RPBE + defect scattering theory predicts that W on Nb's site in Nb in Im-3m has a residual resistivity per atomic percent in the dilute limit of 0.411 μΩ cm per at.%.
PBEsol + defect scattering theory predicts that an Al_{i} center in ZrAl in Cmcm, no. 63 (remark: not checked against measurements; another form has nearly the same energy) has a direction-averaged residual resistivity per atomic percent in the dilute limit of 29.1 μΩ cm per at.%.
PBEsol + defect scattering theory gives off-center O on Si's site in NiSi in Pnma (remark: not checked against measurements) a direction-averaged residual resistivity per atomic percent in the dilute limit of 29.9 μΩ cm per at.%.
PBEsol + defect scattering theory predicts that Ti on Cu's site in CuAl2 in I4/mcm (remark: not checked against measurements) has a direction-averaged residual resistivity per atomic percent in the dilute limit of 14.3 μΩ cm per at.%.
LAK + defect scattering theory predicts that a V_{Lu} center in LuSi in Cmcm, no. 63 (remark: not checked against measurements) has a direction-averaged residual resistivity per atomic percent in the dilute limit of 42.3 μΩ cm per at.%.
LAK + defect scattering theory gives off-center substitutional F at the Ru site in Ru in P63/mmc, no. 194 (remark: another form has nearly the same energy) a direction-averaged residual resistivity per atomic percent in the dilute limit of 8.81 μΩ cm per at.%.
LAK + defect scattering theory gives off-center substitutional O at the Si site in Hf2Si in I4/mcm, no. 140 (remark: not checked against measurements) a direction-averaged residual resistivity per atomic percent in the dilute limit of 52.5 μΩ cm per at.%.
LAK + defect scattering theory gives an Ir_{i} center in IrSi in Pnma, no. 62 (remark: not checked against measurements; the crystal distorts easily, so it may depend on the cell; only the initial slope, as a whole at.% may add far less; may depend on the cell's size; may not be converged with the cell's size) a direction-averaged residual resistivity per atomic percent in the dilute limit of 215 μΩ cm per at.%.
r2SCAN + defect scattering theory predicts that Ge on Mo's site in Mo3Si in Pm-3n (remark: not checked against measurements) has a residual resistivity per atomic percent in the dilute limit of 16.5 μΩ cm per at.%.
LAK + defect scattering theory gives W on Rh's site in Rh in Fm-3m a residual resistivity per atomic percent in the dilute limit of 2.44 μΩ cm per at.%.
PBEsol + defect scattering theory gives Cl incorporated on the Al sublattice in tetragonal Al$_3$Ru$_2$ in I4/mmm (2a sublattice of Al) (remark: not checked against measurements) a direction-averaged residual resistivity per atomic percent in the dilute limit of 33.4 μΩ cm per at.%.
LAK + defect scattering theory gives a W_{Si} center in RuSi in Pm-3m, no. 221 (remark: not checked against measurements; spin-orbit coupling would change it) a residual resistivity per atomic percent in the dilute limit of 16.5 μΩ cm per at.%.